DFT results

crystal & symmetry & case & method & surface energy γ [J m-2] \\
\hline
Sc$_{5}$CN$_{4}$ & I4/m, No. 87 & (001) slab & DFT-r2SCAN & 1.41 \\